According to HSE06 on r²SCAN geometries, an O atom (bonded to 1 In, 2 Ga and 1 Zn; 3.98 Å from the defect) at interstitial H (charge -1; as a hydroxyl; nearest metals Ga at 2.4 Å, In at 2.6 Å, Ga at 2.7 Å, Zn at 2.8 Å and In at 3.3 Å) in a-InGaZnO4 (remark: such values missed their lab check; a learned potential made the glass; it may ionize in a larger cell; metals trap two of the electrons, and in HSE06 such forms are almost never as stable as charge +1) has a ¹⁷O quadrupolar coupling constant C_Q of -4.53 MHz.
At the r2SCAN meta-GGA level, an O atom (bonded to 2 In and 1 Ga; 3.41 Å from the defect) at an O vacancy holding one H (charge -1; as H on metal; the missing O was bonded to 1 In and 2 Ga; nearest metals In at 1.5 Å, Ga at 1.7 Å, Ga at 2.7 Å, Ga at 3.5 Å and In at 3.7 Å) in non-crystalline In-Ga oxide of metal composition In:Ga = 1:1 (remark: such values missed their lab check; a learned potential made the glass; metals trap two of the electrons, and in HSE06 such forms are almost never as stable as charge +1) shows a ¹⁷O quadrupolar coupling constant C_Q of 5.42 MHz and an asymmetry parameter η of the electric field gradient tensor of 0.43.
At the HSE06 on r²SCAN geometries level, an O atom (bonded to 4 Zn at 1.92 to 2.03 Å) in non-crystalline In-Zn oxide of metal composition In:Zn = 1:2 (defect-free, quenched sample 2) (remark: such values missed their lab check; a learned potential made the glass) shows a ¹⁷O quadrupolar coupling constant C_Q of 1.42 MHz.
At the LAK on r²SCAN geometries level, an O atom (bonded to 3 In and 1 Zn at 1.94 to 2.28 Å) in amorphous In-Ga-Zn oxide (In:Ga:Zn = 4:2:3) (defect-free, quenched sample 3) (remark: such values missed their lab check; a learned potential made the glass) shows a ¹⁷O quadrupolar coupling constant C_Q of -1.25 MHz.
According to r2SCAN meta-GGA, an O atom (bonded to 1 In and 2 Ga; 3.14 Å from the defect) at interstitial H (charge +1; as a hydroxyl; nearest metals Zn at 2.4 Å, In at 2.4 Å, Zn at 2.6 Å, Ga at 2.7 Å and Zn at 2.9 Å) in amorphous In-Ga-Zn oxide (In:Ga:Zn = 2:2:1) (remark: such values missed their lab check; a learned potential made the glass) has a ¹⁷O quadrupolar coupling constant C_Q of 6.01 MHz and an asymmetry parameter η of the electric field gradient tensor of 0.39.
At the HSE06 on r²SCAN geometries level, an O atom (bonded to 1 In, 1 Ga and 2 Zn; 3.13 Å from the defect) at an O vacancy holding one H (charge +1; as H on metal; the missing O was bonded to 2 In and 2 Zn; nearest metals Zn at 1.9 Å, In at 2.1 Å, In at 2.9 Å, Zn at 3.1 Å and Ga at 3.1 Å) in amorphous In-Ga-Zn oxide (In:Ga:Zn = 3:1:2) (remark: such values missed their lab check; a learned potential made the glass; the sign means little, as η is near 1) shows a ¹⁷O quadrupolar coupling constant C_Q of 3.47 MHz.
At the LAK on r²SCAN geometries level, an O atom (bonded to 3 Ga; 2.84 Å from the defect) at an O vacancy holding two H (charge +2; as one H on metal and a hydroxyl; the missing O was bonded to 2 Ga and 1 Zn; nearest metals Ga at 1.9 Å, Ga at 2.0 Å, Zn at 2.9 Å, Ga at 3.3 Å and Ga at 3.3 Å) in amorphous In-Ga-Zn oxide (In:Ga:Zn = 1:3:2) (remark: such values missed their lab check; a learned potential made the glass) shows a ¹⁷O quadrupolar coupling constant C_Q of 5.54 MHz.
According to HSE06 on r²SCAN geometries, an O atom (bonded to 3 Ga; 3.39 Å from the defect) (the lower in coupling of 2 such) at interstitial H (charge -1; as a hydroxyl; nearest metals Ga at 2.0 Å, Ga at 2.5 Å, Ga at 2.5 Å, Ga at 3.1 Å and Ga at 3.7 Å) in a-Ga2O3 (remark: such values missed their lab check; a learned potential made the glass; metals trap two of the electrons, and in HSE06 such forms are almost never as stable as charge +1) has a ¹⁷O quadrupolar coupling constant C_Q of 5.78 MHz.